{"formula": "zircon-type hafnium orthosilicate", "case": "H-N pair (H_i–N_O), charge -1, spin 1/2, about C1 symmetry, nucleus: O with 1 Si at 1.61 Å and 2 Hf at 2.21 Å, 2.21 Å from the atom with the most spin", "xc": "HSE06", "remark": "this charge is never the stable one", "isotropic ¹⁷O hyperfine coupling a [MHz]": 6.48, "axial ¹⁷O hyperfine coupling b (A∥ = a + 2b) [MHz]": -1.61, "quadrupole coupling eQVzz/h of ¹⁷O [MHz]": -2.58, "field-gradient asymmetry η": 0.83, "net spin on the atom (in its Voronoi cell) [electrons]": 0.043, "net s spin on the atom (in its PAW sphere) [electrons]": -0.001}
{"formula": "amorphous ternary oxide containing indium and zinc in a mole ratio of 1 to 1", "case": "In atom (bonded to 4 O; to 5 O without the defect; 2.71 Å from the defect) at an O vacancy (charge +2; the missing O was bonded to 3 In and 1 Zn; nearest metals Zn at 2.1 Å, In at 2.2 Å, In at 2.5 Å, In at 2.7 Å and Zn at 3.4 Å)", "xc": "r2SCAN", "remark": "such values missed their lab check, which had only other elements; a learned potential made the glass", "quadrupole coupling C_Q of ¹¹⁵In [MHz]": -294, "field-gradient asymmetry η": 0.14}
{"formula": "gaseous IrI4⁺", "case": "singlet, cation of: iridium tetraiodide", "xc": "ωB97X-D3(BJ)", "zero-point energy [eV]": 0.074, "lowest harmonic wavenumber [cm-1]": 37, "highest harmonic wavenumber [cm-1]": 258}
{"formula": "amorphous InGaZnO4 (cooled at 3 K/ps)", "case": "O atom (bonded to 1 In, 2 Ga and 1 Zn; 3.78 Å from the defect) at an O vacancy holding two H (charge +2; as one H on metal and a hydroxyl; the missing O was bonded to 3 Ga; nearest metals Ga at 1.6 Å, Ga at 2.1 Å, Ga at 2.7 Å, Ga at 2.9 Å and In at 3.4 Å)", "xc": "HSE06 on r2SCAN geometries", "remark": "such values missed their lab check; a learned potential made the glass; includes a lasting rearrangement of the glass", "quadrupole coupling C_Q of ¹⁷O [MHz]": -2.94}
{"formula": "zinc-blende InP", "sg": "F-43m", "case": "O on P's site, charge -1, no free-carrier scattering, 1e20 defects/cm³", "xc": "r2SCAN + T-matrix and Boltzmann transport", "remark": "this method missed its lab check on dopants that give free carriers; the defect's scattering is probably a little low", "lattice thermal conductivity at 300 K (with only the defect's force-constant change) [W/(m K)]": 27.1}
{"formula": "conversion of the adsorbed aluminum complex Al(acac)(CH3) to Al(CH3)* and acac* on CoAl(110) terminated by a plane of aluminum and cobalt atoms", "case": "acac: acetylacetonate", "xc": "harmonic transition-state theory on RPBE//rev-vdW-DF2", "remark": "the program warned about an electronic state; the saddle has no imaginary mode on a rigid slab; DFT didn't follow the whole path", "log10 of the forward rate constant in s⁻¹ (200 °C)": 4.4, "log10 of the forward rate constant in s⁻¹ (300 °C)": 6.1, "log10 of the forward rate constant in s⁻¹ (400 °C)": 7.2}
{"formula": "hexagonal zirconium", "sg": "P6_3/mmc", "case": "solute Al atoms", "xc": "PBEsol on r2SCAN geometries", "remark": "the same calculation in r2SCAN missed its lab check on differences between solutes", "equilibrium activation energy of diffusion by vacancies, from its most stable site [eV]": 3.26}
{"formula": "free-standing (011) slab of polar orthorhombic (Pca21) ZrO2 with 8 cation layers", "case": "polar axis c, with 1 × (3 O replaced by 2 N) on each face per 38 Å² cell", "xc": "r2SCAN on r2SCAN+rVV10 geometries", "remark": "not checked against measurements", "energy of the crystal that it was cut from relative to the bulk monoclinic (P21/c) phase [meV per cation]": 50.0}